Computed values

monoclinic MgNi2O4 (C2/m, #12) by r2SCAN => near-Fermi-level density of states (DOS, window half-width ≈ 0.4 eV) 0.203 states/eV per atom, spin polarisation of the electronic states near the Fermi level 99.95 %, largest local magnetic moment (spin contribution) 0.914 Bohr magnetons
hexagonal Zr3Rh2PdAl3 (P-62m, #189), (10-10) surface, 18.5 Å thick layer by r2SCAN => near-Fermi-level density of states (DOS, window half-width ≈ 0.2 eV) 0.597 states/eV per atom
trigonal ScHf3Zn8 (P3m1, #156), neutral Hf vacancy (V(Hf)) (next to 4 Hf and 12 Zn), 36-site supercell by r2SCAN => average nearest-neighbor outward relaxation at the defect site -0.022 Å, maximum host-atom displacement 0.292 Å
hafnium molybdate (HfMo2O8), freestanding sheet by WC => IP 8.8 eV
oP10-iron tetraboride, Cu on the Fe site (Cu(Fe)), 1-in-8 replacement by rev-vdW-DF2 => near-Fermi-level density of states (DOS, window half-width ≈ 0.4 eV) 0.343 states/eV per atom
Zr4NiCu (P4/mcc) by HSE06 => near-Fermi-level density of states (DOS, window half-width ≈ 0.4 eV) 0.866 states/eV per atom
cubic V6RhGa (Pm-3, #200), Ag on the Rh site (Ag(Rh)), 1-in-4 replacement by PBEsol => near-Fermi-level density of states (DOS, window half-width ≈ 0.4 eV) 1.179 states/eV per atom
Ta2W2SSe7 (Pm), Sc substituting for W (next to 2 S and 4 Se), 1 in 8 by HSE06 => near-Fermi-level density of states (DOS, window half-width ≈ 0.4 eV) 0.266 states/eV per atom
triclinic In2Ga2Al3Sb7 (P1, #1), neutral Ga-on-In antisite (Ga(In)) (site 1 of 2), 28-atom cell, chemical potentials of the pure elements by HSE06 (remark: doubtful: it includes the strain energy of another functional's geometry) => formation energy E_f 0.0 eV
trigonal CoPdNi2 (P3m1, #156) by r2SCAN (remark: without LO-TO splitting) => highest-frequency Γ mode without LO–TO splitting 286 cm⁻¹
orthorhombic La2Zn2Al3 (Cmcm, #63) by SevenNet-0 (machine-learned potential) => enthalpy of formation -0.4 eV/atom
tetragonal ScZrInGa (P4mm, #99) by HSE06 (remark: doubtful) => average Fermi velocity 5.474 10⁵ m/s
orthorhombic Rb2MgHF3 (Immm, #71) by HSE06 => calculated bandgap 5.9 eV
triclinic Cd4Mg3ZnO8 (P1, #1) by mBJ => electron band mass 0.37 m0
orthorhombic TaMn2B4 (Immm, #71), (010) surface, 6.2 Å thick layer by vdW-DF2 => workfunction 5.2 eV
monoclinic Tl2Se5 (C2/m, #12), (110) surface, 12.3 Å thick layer by WC (remark: doubtful: it includes the strain energy of another functional's geometry) => surface energy per unit area 0.2 J m⁻²
hexagonal Bi2Si3O9 (P6_3/m, #176), Na on the Bi site (Na(Bi)), 1-in-4 replacement by PBE0 => calculated gap between the highest occupied and lowest unoccupied levels 2.836 eV
orthorhombic FeCo3Ge (Cmcm, #63), (001) surface, 4.0 Å thick layer by r2SCAN+rVV10 => near-Fermi-level density of states (DOS, window half-width ≈ 0.2 eV) 0.662 states/eV per atom, largest local magnetic moment (spin contribution) 3.165 Bohr magnetons
cubic Zr4Bi3 (I-43d, #220), Sn on the Bi site (Sn(Bi)), 1-in-12 replacement by r2SCAN => near-Fermi-level density of states (DOS, window half-width ≈ 0.4 eV) 0.724 states/eV per atom
PtPd5GeSi2 (Amm2), (010) surface, 11.2 Å film by r2SCAN+SOC => workfunction 4.6 eV
tetragonal MoCo8 (I4/mmm, #139), neutral N at an interstitial site (N(i)), 27-atom supercell, Co-rich conditions by r2SCAN+rVV10 (remark: doubtful: it includes the strain energy of another functional's geometry) => formation energy E_f -0.3 eV
hexagonal Y3Ni2CuAl3 (P-62m, #189), (10-10) surface, 12.1 Å thick layer by r2SCAN => mean nearest-neighbour distance 2.649 Å, film thickness t from the outermost nuclear positions 10.76 Å, minimum nearest-neighbour distance 2.511 Å
trigonal Pd2Ag7 (P-31m, #162) by r2SCAN => atomic volume 17 Å^3/atom
HfTiPd (Pnma) by r2SCAN => volumetric mass density 10.07 g cm⁻³, mean nearest-neighbour distance 2.582 Å, cell parameter a 6.406 Å, lattice parameter b 4.420 Å, c lattice constant 7.755 Å, average distance d_avg from Pd to the 9 nearest atoms 2.803 Å
rhombohedral magnesium telluride (MgTe) (R-3m, #166), freestanding sheet, 1L by HSEsol => IP 6.5 eV
tetragonal ScVAu4 (P4/mmm, #123), (101) surface, 12.8 Å thick layer by PBEsol => workfunction 4.8 eV
tetragonal U2Ir2Ga (P4/mbm, #127) by PBEsol => volumetric mass density 16.16 g cm⁻³, mean nearest-neighbour distance 2.706 Å, cell parameter a 7.351 Å, c lattice constant 3.537 Å, average distance d_avg from Ga to the 14 nearest atoms 3.177 Å
elpasolite Rb2NaNiF6, (110) surface, 11.8 Å thick layer by PBEsol => calculated bandgap 0.0 eV
trigonal Au3Ag7Zn (P3, #143) by r2SCAN+SOC (remark: doubtful) => near-Fermi-level density of states (DOS, window half-width ≈ 0.4 eV) 0.240 states/eV per atom
monoclinic GeSnSeTe (Cm, #8) by PET-OMAD-S (machine-learned potential) => atomic volume 26 Å^3/atom
tetragonal ordered WGe0.8Si1.2 (I4mm, #107), Bi on the Ge site (Bi(Ge)) (site 3 of 4), Bi doping level: 25% by optB86b-vdW => near-Fermi-level density of states (DOS, window half-width ≈ 0.4 eV) 0.408 states/eV per atom
MgHf3N4 (Pm-3m), neutral Mg vacancy, 32-atom cell, from the pure elements by SCAN (remark: doubtful: it includes the strain energy of another functional's geometry) => formation energy E_f 1.7 eV